Calculated properties

1. TiMo7N8 (space group #187), C incorporated on the N sublattice (site 4 of 4), x_C = 3.12%: HSE06 density of electronic states g(E) within roughly 0.4 eV on either side of the Fermi level 0.341 states/eV per atom
2. TiNb2Ru3 (space group #164): PET-OMAD-S (machine-learned potential) (remark: without LO-TO splitting) highest-frequency Γ mode without LO–TO splitting 231 cm^-1
3. VTaCSe2 (space group #156), isolated sheet, 1L: LDA (remark: doubtful: it includes the strain energy of another functional's geometry) ΔHf -0.74 eV/atom
4. (0001) Sr3CoC3N3 surface (space group #176), film 5.3 angstroms in thickness: HSE06 specific surface energy 0.61 J m⁻²
5. LiAcSbH (space group P3m1), neutral O interstitial, 32-atom cell: HSE06 calculated largest gap near EF 1.791 eV, calculated occupied-unoccupied gap 1.791 eV
6. (100) Hf2ZrNbN4 surface (space group #119), film 11.2 angstroms in thickness: HSE06 work function Φ 2.24 eV
7. (100) MgSn2Sb2 surface (space group #36), film 4.7 angstroms in thickness: r²SCAN ionization potential (IP) 4.37 eV
8. Zr4GaSi, (101)-cut slab, ≈8-Å-thick layer with the outermost Ga substituted by Al, indices in the ordered crystal's lattice basis: HSE06 density of electronic states g(E) within roughly 0.2 eV on either side of the Fermi level 0.656 states/eV per atom
9. NbSeO5 (space group P1): PBEsol cell parameter a 5.273 angstrom, unit-cell edge length b 5.671 angstrom, unit-cell parameter c 7.412 angstrom
10. Co2PtNi2, (10-11) film, about 9 Å thick (on the ordered crystal's own axes): LDA work function Φ 5.19 eV
11. (11-20) NiSnSb2 surface (space group #156), film 6.1 angstroms in thickness: r²SCAN work function Φ 4.60 eV
12. GeSe2 (germanium diselenide) (space group #122): LDA calculated largest gap near EF 1.549 eV, calculated occupied-unoccupied gap 1.549 eV; vs lab value: GeSe2 (amorphous): optical gap 2.2 eV (optical absorption)